{"formula": "In-Zn-O in the amorphous phase (In:Zn at. ratio 1:2)", "case": "Zn atom (bonded to 4 O; 2.65 Å from the defect) at interstitial H (charge -1; as a hydroxyl; nearest metals Zn at 2.5 Å, Zn at 2.6 Å, Zn at 2.7 Å, Zn at 2.8 Å and Zn at 2.9 Å)", "xc": "LAK on r2SCAN geometries", "remark": "such values missed their lab check; a learned potential made the glass; it may ionize in a larger cell; metals trap two of the electrons, and in HSE06 such forms are almost never as stable as charge +1; includes a lasting rearrangement of the glass", "C_Q(⁶⁷Zn) [MHz]": 27.5}
{"formula": "amorphous In-Ga-Zn oxide (In:Ga:Zn = 1:3:6)", "case": "Zn atom (bonded to 4 O; 3.60 Å from the defect) at an O vacancy holding one H (charge -1; as H on metal; the missing O was bonded to 4 Zn; nearest metals Zn at 1.6 Å, Zn at 1.8 Å, Zn at 1.8 Å, Zn at 2.3 Å and Zn at 3.1 Å)", "xc": "r²SCAN", "remark": "such values missed their lab check; a learned potential made the glass; metals trap two of the electrons, and in HSE06 such forms are almost never as stable as charge +1; the sign means little, as η is near 1", "C_Q(⁶⁷Zn) [MHz]": -27.1, "quadrupole asymmetry parameter η": 0.91}
{"formula": "a-In–Ga–Zn–O with cation ratio In:Ga:Zn = 3:1:1", "case": "Zn atom (bonded to 4 O; 3.85 Å from the defect) at an O vacancy (charge 0; the missing O was bonded to 2 In and 2 Zn; nearest metals Zn at 1.6 Å, Zn at 1.8 Å, In at 1.8 Å, In at 2.5 Å and Zn at 3.7 Å)", "xc": "LAK on r2SCAN geometries", "remark": "such values missed their lab check; a learned potential made the glass; the sign means little, as η is near 1", "C_Q(⁶⁷Zn) [MHz]": 21.4}
{"formula": "a-In–Ga–Zn–O with cation ratio In:Ga:Zn = 2:1:2", "case": "Zn atom (bonded to 4 O at 1.87 to 2.00 Å), defect-free, quenched sample 7", "xc": "r²SCAN", "remark": "such values missed their lab check; a learned potential made the glass; the sign means little, as η is near 1", "C_Q(⁶⁷Zn) [MHz]": 18.8, "quadrupole asymmetry parameter η": 0.99}
{"formula": "amorphous In-Ga-Zn oxide (In:Ga:Zn = 1:4:1)", "case": "Zn atom (bonded to 5 O at 1.96 to 2.49 Å), defect-free, quenched sample 3", "xc": "HSE06 on r2SCAN geometries", "remark": "such values missed their lab check; a learned potential made the glass", "C_Q(⁶⁷Zn) [MHz]": 18.3}
{"formula": "Ga-Zn-O in the amorphous phase (Ga:Zn at. ratio 1:5)", "case": "Zn atom (bonded to 4 O; 3.26 Å from the defect) at an O vacancy holding two H (charge 0; as two H on metals; the missing O was bonded to 4 Zn; nearest metals Zn at 1.6 Å, Zn at 2.1 Å, Zn at 2.1 Å, Zn at 2.7 Å and Zn at 3.5 Å)", "xc": "HSE06 on r2SCAN geometries", "remark": "such values missed their lab check; a learned potential made the glass; includes a lasting rearrangement of the glass; the sign means little, as η is near 1", "C_Q(⁶⁷Zn) [MHz]": -13.0}
{"formula": "Ga-Zn-O in the amorphous phase (Ga:Zn at. ratio 1:2)", "case": "Zn atom (bonded to 4 O; 3.38 Å from the defect) at an O vacancy holding two H (charge +2; as one H on metal and a hydroxyl; the missing O was bonded to 4 Zn; nearest metals Zn at 1.8 Å, Zn at 1.9 Å, Zn at 2.1 Å, Zn at 2.4 Å and Zn at 3.4 Å)", "xc": "LAK on r2SCAN geometries", "remark": "such values missed their lab check; a learned potential made the glass; the sign means little, as η is near 1", "C_Q(⁶⁷Zn) [MHz]": 16.0}
{"formula": "a-In–Ga–Zn–O with cation ratio In:Ga:Zn = 3:1:2", "case": "Zn atom (bonded to 4 O; 2.83 Å from the defect) at an O vacancy holding one H (charge -1; as H on metal; the missing O was bonded to 3 In; nearest metals In at 1.9 Å, In at 2.2 Å, In at 2.2 Å, Zn at 3.5 Å and Zn at 3.5 Å)", "xc": "LAK on r2SCAN geometries", "remark": "such values missed their lab check; a learned potential made the glass; it may ionize in a larger cell; metals trap two of the electrons, and in HSE06 such forms are almost never as stable as charge +1; includes a lasting rearrangement of the glass", "C_Q(⁶⁷Zn) [MHz]": -19.1}
{"formula": "amorphous In-Ga-Zn oxide (In:Ga:Zn = 1:1:4)", "case": "Zn atom (bonded to 4 O; 3.76 Å from the defect) at an O vacancy (charge 0; the missing O was bonded to 4 Zn; nearest metals Zn at 1.6 Å, Zn at 1.9 Å, Zn at 1.9 Å, Zn at 3.0 Å and In at 3.6 Å)", "xc": "HSE06 on r2SCAN geometries", "remark": "such values missed their lab check; a learned potential made the glass", "C_Q(⁶⁷Zn) [MHz]": 38.1}
{"formula": "In-Zn-O in the amorphous phase (In:Zn at. ratio 2:1)", "case": "Zn atom (bonded to 4 O; 3.10 Å from the defect) at an O vacancy (charge +2; the missing O was bonded to 3 In; nearest metals In at 2.3 Å, In at 2.3 Å, In at 2.4 Å, Zn at 3.1 Å and In at 3.6 Å)", "xc": "r²SCAN", "remark": "such values missed their lab check; a learned potential made the glass", "C_Q(⁶⁷Zn) [MHz]": 16.8, "quadrupole asymmetry parameter η": 0.81}
{"formula": "In-Zn-O in the amorphous phase (In:Zn at. ratio 1:3)", "case": "Zn atom (bonded to 5 O; 3.82 Å from the defect) at interstitial H (charge -1; as H on metal; nearest metals Zn at 1.6 Å, Zn at 1.9 Å, In at 2.2 Å, Zn at 3.0 Å and Zn at 3.1 Å)", "xc": "LAK on r2SCAN geometries", "remark": "such values missed their lab check; a learned potential made the glass; usually not the lowest form at this charge", "C_Q(⁶⁷Zn) [MHz]": 17.8}
{"formula": "In-Zn-O in the amorphous phase (In:Zn at. ratio 1:5)", "case": "Zn atom (bonded to 4 O at 1.98 to 2.00 Å), defect-free, quenched sample 3", "xc": "r²SCAN", "remark": "such values missed their lab check; a learned potential made the glass; the sign means little, as η is near 1", "C_Q(⁶⁷Zn) [MHz]": 6.4, "quadrupole asymmetry parameter η": 0.91}
{"formula": "In-Zn-O in the amorphous phase (In:Zn at. ratio 1:1)", "case": "Zn atom (bonded to 4 O; 3.50 Å from the defect) at interstitial H (charge -1; as H on metal; nearest metals Zn at 1.6 Å, Zn at 1.7 Å, In at 3.3 Å, Zn at 3.5 Å and In at 3.6 Å)", "xc": "r²SCAN", "remark": "such values missed their lab check; a learned potential made the glass; usually not the lowest form at this charge; the sign means little, as η is near 1", "C_Q(⁶⁷Zn) [MHz]": -13.9, "quadrupole asymmetry parameter η": 0.96}
{"formula": "Ga-Zn-O in the amorphous phase (Ga:Zn at. ratio 1:1)", "case": "Zn atom (bonded to 4 O; 3.76 Å from the defect) at an O vacancy (charge 0; the missing O was bonded to 3 Ga; nearest metals Ga at 1.5 Å, Ga at 1.9 Å, Ga at 2.1 Å, Zn at 3.2 Å and Zn at 3.6 Å)", "xc": "HSE06 on r2SCAN geometries", "remark": "such values missed their lab check; a learned potential made the glass; includes a lasting rearrangement of the glass", "C_Q(⁶⁷Zn) [MHz]": -22.2}
{"formula": "a-In–Ga–Zn–O with cation ratio In:Ga:Zn = 2:1:3", "case": "Zn atom (bonded to 4 O; 3.55 Å from the defect) at an O vacancy with one H 3.6 Å away (charge -1; as H on metal; the missing O was bonded to 1 In, 2 Ga and 1 Zn; the metals nearest to the vacant site are Ga at 1.3 Å, In at 1.7 Å, Zn at 2.7 Å, Ga at 3.1 Å and Zn at 3.3 Å)", "xc": "r²SCAN", "remark": "such values missed their lab check; a learned potential made the glass; metals trap two of the electrons, and in HSE06 such forms are almost never as stable as charge +1; the sign means little, as η is near 1", "C_Q(⁶⁷Zn) [MHz]": 12.5, "quadrupole asymmetry parameter η": 0.91}
{"formula": "Ga-Zn-O in the amorphous phase (Ga:Zn at. ratio 2:1)", "case": "Zn atom (bonded to 5 O at 1.93 to 2.28 Å), defect-free, quenched sample 5", "xc": "HSE06 on r2SCAN geometries", "remark": "such values missed their lab check; a learned potential made the glass; the sign means little, as η is near 1", "C_Q(⁶⁷Zn) [MHz]": -34.4}
{"formula": "amorphous In-Ga-Zn oxide (In:Ga:Zn = 1:1:2)", "case": "Zn atom (bonded to 4 O at 1.92 to 2.10 Å), defect-free, quenched sample 7", "xc": "r²SCAN", "remark": "such values missed their lab check; a learned potential made the glass", "C_Q(⁶⁷Zn) [MHz]": 19.2, "quadrupole asymmetry parameter η": 0.72}
{"formula": "Ga-Zn-O in the amorphous phase (Ga:Zn at. ratio 5:1)", "case": "Zn atom (bonded to 4 O; 3.02 Å from the defect) at interstitial H (charge -1; as a hydroxyl; nearest metals Ga at 2.4 Å, Ga at 2.6 Å, Ga at 2.7 Å, Zn at 3.0 Å and Ga at 3.2 Å)", "xc": "HSE06 on r2SCAN geometries", "remark": "such values missed their lab check; a learned potential made the glass; metals trap two of the electrons", "C_Q(⁶⁷Zn) [MHz]": 21.3}
{"formula": "a-In–Ga–Zn–O with cation ratio In:Ga:Zn = 1:3:2", "case": "Zn atom (bonded to 4 O; 3.86 Å from the defect) at an O vacancy holding one H (charge -1; as H on metal; the missing O was bonded to 2 Ga and 1 Zn; nearest metals Ga at 1.5 Å, Ga at 1.6 Å, Zn at 2.0 Å, Ga at 3.5 Å and Zn at 3.5 Å)", "xc": "LAK on r2SCAN geometries", "remark": "such values missed their lab check; a learned potential made the glass; metals trap two of the electrons, and in HSE06 such forms are almost never as stable as charge +1", "C_Q(⁶⁷Zn) [MHz]": 23.0}
{"formula": "amorphous In-Ga-Zn oxide (In:Ga:Zn = 2:1:1)", "case": "Zn atom (bonded to 6 O at 2.07 to 2.21 Å), defect-free, quenched sample 8", "xc": "r²SCAN", "remark": "such values missed their lab check; a learned potential made the glass", "C_Q(⁶⁷Zn) [MHz]": 8.2, "quadrupole asymmetry parameter η": 0.64}
{"formula": "a-In–Ga–Zn–O with cation ratio In:Ga:Zn = 4:1:1", "case": "Zn atom (bonded to 4 O; 3.98 Å from the defect) at an O vacancy with one H 2.9 Å away (charge -1; as H on metal; the missing O was bonded to 3 In and 1 Zn; the metals nearest to the vacant site are In at 1.9 Å, In at 2.1 Å, Zn at 2.2 Å, In at 2.2 Å and In at 3.6 Å)", "xc": "LAK on r2SCAN geometries", "remark": "such values missed their lab check; a learned potential made the glass; it may ionize in a larger cell; metals trap two of the electrons, and in HSE06 such forms are almost never as stable as charge +1", "C_Q(⁶⁷Zn) [MHz]": -16.0}
{"formula": "In-Zn-O in the amorphous phase (In:Zn at. ratio 5:1)", "case": "Zn atom (bonded to 4 O at 1.89 to 2.15 Å), defect-free, quenched sample 5", "xc": "HSE06 on r2SCAN geometries", "remark": "such values missed their lab check; a learned potential made the glass", "C_Q(⁶⁷Zn) [MHz]": 24.1}
{"formula": "a-In–Ga–Zn–O with cation ratio In:Ga:Zn = 1:2:1", "case": "Zn atom (bonded to 4 O; to 3 O without the defect; 2.72 Å from the defect) at an O vacancy holding two H (charge +2; as one H on metal and a hydroxyl; the missing O was bonded to 2 Ga and 1 Zn; nearest metals Ga at 1.7 Å, Zn at 2.1 Å, Ga at 2.9 Å, Ga at 3.1 Å and Zn at 3.3 Å)", "xc": "LAK on r2SCAN geometries", "remark": "such values missed their lab check; a learned potential made the glass; includes a lasting rearrangement of the glass", "C_Q(⁶⁷Zn) [MHz]": 36.6}
{"formula": "a-In–Ga–Zn–O with cation ratio In:Ga:Zn = 5:1:6", "case": "Zn atom (bonded to 4 O; 3.12 Å from the defect) at interstitial H (charge -1; as H on metal; nearest metals Zn at 1.7 Å, Zn at 1.9 Å, In at 2.3 Å, Zn at 2.5 Å and Zn at 3.1 Å)", "xc": "HSE06 on r2SCAN geometries", "remark": "such values missed their lab check; a learned potential made the glass; usually not the lowest form at this charge; includes a lasting rearrangement of the glass", "C_Q(⁶⁷Zn) [MHz]": -14.6}